Compound  Symmetry  System  Functional  Result
Bi4PO4I  C2/m  +0.75% biaxial strain in the (001) plane  GGA-PBEsol  longest distance from O to its first shell of neighbours 2.424 Å; strain normal to the (001) plane -0.567 %
monoclinic ordered AlAs0.75Sb0.25  Cm  -  LDA  hole mass (harmonic mean over directions) 0.234 m_e; shear modulus (Hill average) 39.54 GPa; Young's modulus (Hill average) 99.53 GPa; Poisson's ratio (Hill average) 0.259; Vickers hardness (empirical estimate) 5.971 GPa
TiBiRu2O6  R3  +1% biaxial strain in the (11-20) plane  GGA-PBEsol  density of states within about 0.2 eV of the Fermi level 0.511 states/eV per atom; spin polarisation near the Fermi level -55.07 %; largest spin moment on one atom 0.462 μB; energy relative to the unstrained cell 0.422 meV/atom; mean in-plane stress, positive in tension 1.040 GPa
monoclinic ordered RbNaSe1.5S1.5  Cm  -  GGA-PBE  mean distance from the Na site to its 8 nearest neighbours 3.387 Å